Simulation summary

compound; system; method; remark; polarization induced by 1 MV/cm (normal to the film, in the softer sense) [μC/cm²]; energy density stored at 1 MV/cm (normal to the film, in the softer sense) [J/cm³]
SrTiO3 (perovskite, 4 f.u. cell, 1 Ba in place of Sr); (111) film at -2% biaxial strain, space group Pm, pseudocubic axes a ≤ b ≤ c, single domain at 0 K and fixed strain; DFT (PBEsol); "the same calculation in r2SCAN+rVV10 missed its lab check; functionals disagree on how polar it is; for one orientation of the dopants; seems to include a switch that may be irreversible; the cell is polar, so this may be a frozen ferroelectric's response; r2SCAN+rVV10 missed a lab check of how strain shifts anatase's soft mode; omits the quantum motion that keeps real SrTiO3 non-polar"; 46.61; 5.00